Crystal, System, Theory, Remark, Result
amorphous SiO2 surface with an OH density of 4.1 nm⁻², "reaction O-H* + Hf(NMe2)4 → O-Hf(NMe2)3* + HNMe2 (Hf(NMe2)4 = tetrakis(dimethylamido)hafnium) at a full inhibitor layer of benzotriazole (bound by benzotriazole + OH* → C6H4N3* + H2O; 2.1 per nm²), less one molecule per cell,, in-plane cell area 1.45 nm², pressure of the gas 10 Pa", transition-state theory on rev-vdW-DF2//r²SCAN+rVV10, not checked against measurements; one patch of a glass that a learned potential made; the reference layer relaxed to a lower form; the slab has a lower form; with estimated vibrations, log10 of the rate constant of the reaction from the adsorbed state in s⁻¹ (250 °C) 9.2
bare ruthenium(0001), "reaction Hf(OtBu)4 → Hf(OtBu)3* + OtBu* (Hf(OtBu)4 = tetrakis(tert-butoxo)hafnium) at a full inhibitor layer of pyridine (bound by pyridine → pyridine*; 2.5 per nm²), less one molecule per cell,, in-plane cell area 1.57 nm², pressure of the gas 10 Pa", transition-state theory on rev-vdW-DF2//r²SCAN+rVV10, "not checked against measurements; from a constrained structure, not a true saddle; with estimated vibrations", log10 of the rate constant of the reaction from the adsorbed state in s⁻¹ (250 °C) 4.0
amorphous Al2O3 surface with an OH density of 7.2 nm⁻², "reaction O-H* + MoO2Cl2 → O-MoO2Cl* + HCl at a full inhibitor layer of butylphosphonic acid (bound by BuPO3H2 + OH* → PC4H10O3* + H2O; 5.4 per nm²), less one molecule per cell,, in-plane cell area 1.11 nm², pressure of the gas 10 Pa", transition-state theory on ωB97M-V//r²SCAN+rVV10, not checked against measurements; a higher saddle may lie on the way; one patch of a glass that a learned potential made; the reference layer relaxed to a lower form; the slab has a lower form; with estimated vibrations, log10 of the rate constant of the reaction from the adsorbed state in s⁻¹ (400 °C) 6.4
a-Si3N4 with 4.3 NH2/nm² and 4.3 NH/nm², "reaction [C2H3O2]* + Mo(NtBu)2(NMe2)2 → NMe2* + [C2H3O2]Mo(NtBu)2(NMe2) (Mo(NtBu)2(NMe2)2 = bis(tert-butylimido)bis(dimethylamido)molybdenum) at a full inhibitor layer of acetic acid (bound by AcOH + NH2* → C2H3O2* + NH3; 4.3 per nm²), less one molecule per cell,, in-plane cell area 1.16 nm², pressure of the gas 10 Pa", transition-state theory on rev-vdW-DF2//r²SCAN+rVV10, not checked against measurements; an unconfirmed saddle; its edge-sharing tetrahedra may be unusually reactive; one patch of a glass that a learned potential made; the slab has a lower form; with estimated vibrations, log10 of the rate constant of the reaction from the adsorbed state in s⁻¹ (250 °C) -14.5